Compound; Symmetry; Case; Theory; Remark; Result
the aqueous cleavage of the Ge-Si bond of Ge(SiH3)(OH)2-SiH3 (a cluster model of SiGe) by NH3; -; 3 further explicit waters, etchant at 1 mol/L, direct path with no adduct; r2SCAN-D4/SMD//B3LYP-D4; "this method missed its lab check; ωB97M-V's barriers for Ge and SiGe are far above those from measured etch rates"; "Gibbs free energy of activation ΔG‡ at 25 °C for the greatest climb from the reactants or any previously reached minimum 137.0 kJ/mol; log10 of the pseudo-first-order Eyring rate constant per bond in s⁻¹ at 25 °C and 1 mol/L etchant -11.2"
In substituting for one Pd atom at a depth of 2.3 Å in Pd(111); -; -; BEEF-vdW on rescaled rev-vdW-DF2 geometries; the same calculation in rev-vdW-DF2 missed its lab check on pure metals; "substitution energy of In for Pd (In referenced to gas-phase InH₃ minus 3/2 H₂, Pd to solid Pd) -4.14 eV; solute segregation energy (zero at the corresponding site 4.5 Å deep, negative where this site is more stable) -0.14 eV"
a-InGaZnO₄ (low density, 4.75 g/cc); -; "O atom (bonded to 2 In, 1 Ga and 1 Zn; 3.05 Å from the defect) at an O vacancy holding one H (charge -1; as H on metal; the missing O was bonded to 2 In and 1 Ga; nearest metals Ga at 1.7 Å, In at 2.6 Å, Ga at 3.2 Å, Zn at 3.3 Å and In at 3.5 Å)"; LAK on r2SCAN geometries; "such values missed their lab check; a learned potential made the glass; it may ionize in a larger cell; metals trap two of the electrons, and in HSE06 such forms are almost never as stable as charge +1"; ¹⁷O quadrupolar coupling constant C_Q -1.62 MHz
gaseous HfCp(OH); -; name: (cyclopentadienyl)(hydroxo)hafnium; PBE0-D3(BJ)//ωB97X-D3(BJ); -; singlet-to-triplet electronic energy change 0.09 eV
4H-SiC; P63mc; Ga on Si's site next to O on C's site, 4H polytype, charge -1, C1 symmetry, atom: the defect's O, with 2 Si and 1 Ga as neighbours; DFT (r2SCAN); the structure may be metastable in r2SCAN; "Einstein wavenumber ν̃_E in the stiffest direction with the remaining atoms held fixed 770 1/cm; Einstein wavenumber along the intermediate principal axis (all other atoms fixed) 381 1/cm; Einstein-oscillator wavenumber ν̃_E for one atom vibrating along its axis of smallest force constant in an otherwise rigid lattice 310 1/cm"
dehydrated a-SiO₂ (strained, exposed Si sites, 1.4 free OH nm⁻²); -; "surface O atom (bonded to H and Si, and to Hf of the adsorbate; 0.2 Å below the adsorbate-free surface's top heavy atom) beside intact adsorbed HfF4, surface coverage 0.69 nm⁻²"; HSE06 ΔSCF on r2SCAN+rVV10 geometries; "its lab check passed, but had no case like this; one small patch, and a learned potential made the glass; the surface is metastable, as it has a lower form; partly dissociated, with a bond stretched by over 18%; at best metastable, as a reacted form is lower"; "O 1s XPS binding energy referred to the vacuum level of the surface before adsorption and calibrated to a single measured peak 539.78 eV; O 1s BE shift from the substrate signal 1.63 eV"
amorphous hydrogenated silicon carbide (a-SiC:H) containing 42 at.% hydrogen (Si₄₀C₄₄H₆₀ model); -; reaction Si-C + HF → Si-F + H-C of one molecule with one Si-C bond, at one 1.89 Å bond picked as typical, with the attacked Si bonded to 4 C, and the leaving C to 2 H and 2 Si at angles of 105°, 107° and 115° to the bond, at the transition state; r2SCAN+rVV10; "the glass is a bond-switching model; the highest of 2 saddles; a higher saddle may lie on the way"; "atoms-in-molecules (AIM) charge on the Si undergoing attack 2.64 e; Bader charge q(C) of the leaving atom -0.76 e; net Bader charge on the reacting molecule's F -0.83 e; net Bader charge on the transferring H 0.09 e"
the gas-phase dissociative ionization e⁻ + S(OH)(OiPr) → S(OH) + OiPr⁺ (rearranged) + 2 e⁻; -; -; CCSD(T)//ωB97X-D3(BJ); not checked against measurements; reaction threshold energy from thermochemistry at 0 K 8.52 eV
short-circuited TiB₂(0001)/Al₀.₇₅Sc₀.₂₅N(0001)/TiB₂(0001) capacitor with a wurtzite film and Ti-terminated electrodes; -; 8-cation-plane alloy film, zigzag-chain minority-cation order, AlB₂-type TiB₂ strained to match, abrupt contacts, single-domain state; r2SCAN+rVV10; "the same calculation in HSE06 missed its lab check; the electrode is strained by up to 6.8%"; "EC − EF at the interface that the polarisation points away from 1.18 eV; φBn at the interface where P points from the film into the electrode 1.65 eV; hole SBH at the interface on the tail side of the polarization vector 3.01 eV; hole barrier height for polarization directed toward the interface 2.54 eV"
interstitial H near the SiO₂/GaN interfaces on both polar faces; -; within amorphous SiO₂, 0.1 Å from interface 2, where it meets the (0001̄) nitrogen face of GaN, attached to 1 N at charge +1 versus 1 Si at charge -1; TASK; "one site in one model; the same calculation in HSE06 missed its lab check"; Fermi level position above the GaN VBM where the stable charge state changes between +1 and -1 3.02 eV
amorphous Si₃N₄ surface with 4.3 NH₂ and 4.3 NH groups per nm²; -; Ti atom (bonded to 4 N, and to N of the surface) of intact adsorbed Ti(NMe2)4, surface coverage 0.86 nm⁻²; HSE06 ΔSCF on r2SCAN+rVV10 geometries; "not checked against measurements; one small patch, and a learned potential made the glass; the surface is metastable, as it has a lower form; partly dissociated, with a bond stretched by over 18%; a bond of the surface opens; less sure, as electrons probably drifted into a level that the hole pulls down; less sure for a transition metal in a compound"; core-level Ti 2p3/2 binding-energy shift (relative to Ti bonded to 4 N in gaseous Ti(NMe2)4) -0.18 eV
extra copper atom in amorphous SiOₓ where x = 1.5; -; average of the lowest-energy sites of the cells; r2SCAN+rVV10 on r2SCAN geometries; "not checked against measurements; the glass is a bond-switching model"; "(+1/0) donor level above the valence band 1.59 eV; (0/-1) acceptor level above the valence band 2.06 eV"
La₂Zn₃Ge₆; #63; r2SCAN cell and atomic positions, with b > a > c; LAK + Boltzmann transport with a constant mean free path; "the same calculation in r2SCAN missed its lab check; so anisotropic that a polycrystal's value can lie far from the mean"; "ordinary Hall effect (OHE) coefficient in a weak a-axis magnetic field at 295 K (negative for electrons) -26.1 ×10⁻¹⁰ m³/C; ordinary low-field Hall coefficient RH for B ∥ b at 295 K (negative for electrons) 18.8 ×10⁻¹⁰ m³/C; low-field ordinary Hall coefficient RH at 295 K for B ∥ c -28.0 ×10⁻¹⁰ m³/C; ordinary Hall coefficient R0 in the weak-field limit at 295 K, averaged over directions (negative for electron-like carriers) -11.8 ×10⁻¹⁰ m³/C"
H–Si(100)(2×1) with one Si–H bond per dimer atom; -; band of the antisymmetric C-H stretch of CH2 bonded to C and N (one mode per cell) at the reacting site after the step Si-H* + Hf(NEtMe)4 → Si-Hf(NEtMe)3* + HNEtMe, 1.2 nm² surface cell; r2SCAN+rVV10; "not checked against measurements; this method's intensities are noisy on Si and Ge, and weak ones by twofold or more; the product may have lower forms"; out-of-plane IR intensity per cell 4.7 km/mol
gas-phase dissociation MeNO2 → CH2NO2 + H; -; parent molecule: nitromethane; ωB97M-V//ωB97X-D3(BJ); not checked against measurements; bond dissociation energy D_0 4.29 eV
CH₃NCH on W(110); -; -; rev-vdW-DF2; this method missed its lab check; reaction energy to form it from the gases CH₄, NH₃ and H₂ 0.31 eV
reaction RhO(MeCp)* → Rh(MeCp)* + O* on Rh(111); -; -; harmonic transition-state theory on optB88-vdW//rev-vdW-DF2; the same calculation in rev-vdW-DF2 missed its lab check on barriers; "log10 of the rate constant of the forward reaction in s⁻¹ at 200 °C 11.5; log10 of the rate constant of the forward reaction in s⁻¹ at 300 °C 11.8; log10 of the rate constant of the forward reaction in s⁻¹ at 400 °C 12.0; base-10 logarithm of the per-site reverse rate constant in s⁻¹ at 300 °C and unit coverages 9.3"
clean (110) surface of molybdenum; -; trimethylamine adsorbed, surface cell area 1.12 nm²; transition-state theory on r2SCAN+rVV10; -; "kB T² d ln k_des/dT for molecular desorption at 250 °C 1.25 eV; log10 of the pre-exponential factor for molecular desorption in s⁻¹ at 250 °C 16.7; common logarithm of k_des in s⁻¹ for the molecularly adsorbed species leaving intact at 150 °C 1.9; common logarithm of k_des in s⁻¹ for the molecularly adsorbed species leaving intact at 250 °C 4.7; common logarithm of k_des in s⁻¹ for the molecularly adsorbed species leaving intact at 350 °C 6.6; common logarithm of k_des in s⁻¹ for the molecularly adsorbed species leaving intact at 450 °C 8.0"
bixbyite In₂O₃; -; C_O defect, charge +2, atom: In with 4 O at 2.05 to 2.21 Å and 1 C at 2.21 Å, 2.2 Å from the defect; PBEsol ΔSCF on r2SCAN geometries; such values missed their lab check, which had only other elements; "In 3d BE shift referenced to the same crystallographic site in the pristine host 0.90 eV; In 3d core-level binding energy shift relative to the average over In sites in the perfect crystal 0.87 eV"
borophosphosilicate glass with three B and two P to 14 Si (modelled as Si28B6P4O75); -; one CH4 molecule, at one cell's bottleneck, in a ring of 5 Si, 2 B and 7 O atoms, centred 1.98 Å from the nearest atom of the undisturbed glass, closest contact H to O 2.03 Å; r2SCAN+rVV10; "the glass is a bond-switching model; bonds of the glass change; counted from a lower form of the glass"; "jump length across the barrier 4.1 Å; largest net atomic displacement in the glass network on barrier crossing 0.6 Å; energy barrier for that single jump from its higher-energy side at coarser settings 1.07 eV; ETS − E(deeper site) for that single hop at coarser settings 1.69 eV"
SiMe3(NHSiMe3) adsorbed on bare AlN(10-10); -; coverage 0.59 per nm², intact; HSE06-D3//r2SCAN+rVV10; "not checked against measurements; at best metastable, as a reacted form is lower in r2SCAN+rVV10"; ΔE_ads (negative means binding) -2.57 eV
unsupported ZnO(110) film (NaCl structure, Fm-3m, 3 cation layers); -; bare surfaces; r2SCAN+rVV10; "not checked against measurements; it may have no barrier to the lower form; only metastable"; "⟨d_bond⟩ in cation layer 1 from the surface (both faces averaged) 2.099 Å; ⟨d_bond⟩ in cation layer 2 from the surface (both faces averaged) 2.103 Å"
complexation equilibrium [Ni(H₂O)₆]²⁺ + C₂O₄²⁻ ⇌ [Ni(C₂O₄)(H₂O)₄] + 2 H₂O in water; -; ligand, in any protonation state: oxalate; r2SCAN-D4/SMD//B3LYP-D4 with 12 explicit outer waters; "the same calculation in ωB97M-V/SMD missed its lab check; the method's mean absolute error on like measurements is 1.9 log units"; binding constant expressed as log10 K at 25 °C 9.8
the gas-phase reaction Ti(NMe2)3(NC4H8) → Ti(NMe2)3 + NC4H8; -; NC4H8: pyrrolidino; PBE0-D3(BJ); -; "Ti-N bond length to the leaving ligand in the reactant 1.904 Å; sum of Wiberg-Mayer bond orders to the leaving ligand 0.95; relaxed stretching force constant of the bond being broken 296 N/m; Q_Bader(L), L = leaving ligand, reactant geometry -0.53 e; vertical electronic dissociation energy (unrelaxed fragments) 365 kJ/mol"